A Cl-on-O substitution in monoclinic ZrO2 (O site in a shell of 3 Zr, mean radius 2.09 Å, charge states 0 and -1 with net moments of 1 μB and 0 μB respectively) was studied in DD-r2SCAN + one-dimensional multiphonon theory with HSE06 coupling (remark: a lower electronic state was found; near or past the s-wave limit, so it only shows fast capture; such values missed their lab check badly, and real capture can be far faster), where its σ_n (direct multiphonon, 300 K, q = 0) equals 8.3e-14 cm².
Al on Si's site in 3C-SiC in F-43m (net spin 1 μB at charge 0 and 0 μB at charge -1) was studied in HISS + one-dimensional multiphonon theory with HSE06 coupling (remark: from an extrapolated curve; near or past the s-wave limit, so it only shows fast capture; such values missed their lab check badly, and real capture can be far faster), where its direct non-radiative multiphonon capture cross-section for holes at 300 K, defect initially in charge state -1 equals 1.2e-12 cm².